DFT results

4H-SiC (space group P63mc), Na on Si's site, on the 2a site with 4 C neighbours at a mean 1.88 Å by HSE06 → ZPL of the conduction-band-to-defect transition (initial charge state 0) 1.69 eV, lattice relaxation energy for electron capture by the 0 charge state 0.35 eV, mean energy of the phonons coupled to electron capture by a center of charge 0 77 meV, lower-bound estimate of the Huang–Rhys parameter S for electron trapping in charge state 0 4.5, classical barrier for nonradiative electron capture in the 0 charge state 1.31 eV, E$_{em}$ (radiative e⁻ capture, initial charge 0) 1.35 eV
ZrO$_{2}$ (zirconium(IV) oxide) (space group Pca2$_{1}$), Au dopant on a Zr site ($\mathrm{Au_{Zr}}$) by DD-RSH-CAM → ZPL for capture of a valence-band hole (initial charge state -2) 3.24 eV, reorganization energy for hole capture by the q = -2 defect 1.32 eV, mean phonon energy ħω for hole capture at q = -2 62 meV, lower limit of the Huang-Rhys parameter for hole capture at q = -2 21.5, classical energy barrier for hole capture by multiphonon emission at charge -2 0.69 eV, PL band maximum ħω_max for radiative capture of a VBM hole in charge state -2 1.91 eV